First-principles data

## S-substituted amorphous HfO2 (7.5 O/nm² replaced, initially bare surface), 1.20 nm² cell
rev-vdW-DF2//r²SCAN+rVV10 results
remark: a rebuilt layer, which a real surface needn't reach; one patch of a glass that a learned potential made; the slab may be too thin
shift of the vacuum level from the unmodified surface (against the potential deep in the slab): 0.97 eV

## silicon (100)-(2×1) with a single chlorine on each dimer atom, after 3.4 Cl per nm² are replaced by fluorine, 1.18 nm² cell
HSE06//r²SCAN+rVV10 results
remark: r2SCAN+rVV10 missed its lab check on level shifts
shift of the vacuum level from the unmodified surface (against the potential deep in the slab): 0.24 eV

## α-cristobalite SiO2(101) with 4.9 F per nm², after adsorbing 1.2 HF per nm², 1.63 nm² cell
HSE06//r²SCAN+rVV10 results
remark: a rebuilt layer, which a real surface needn't reach
shift of the vacuum level from the unmodified surface (against the potential deep in the slab): -0.22 eV

## hydroxylated anatase TiO2(001), with 4.7 terminal OH per nm², after adsorbing 1.6 HCl per nm², 1.28 nm² cell
HSE06//r²SCAN+rVV10 results
shift of the vacuum level from the unmodified surface (against the potential deep in the slab): -0.18 eV

## β-Si3N4(0001) with surface densities of 6.0 nm⁻² OH and 6.0 nm⁻² NH, following replacement of 2.0 nm⁻² OH with Cl, 1.50 nm² cell
rev-vdW-DF2//r²SCAN+rVV10 results
remark: the starting surface has a lower form
shift of the vacuum level from the unmodified surface (against the potential deep in the slab): -0.12 eV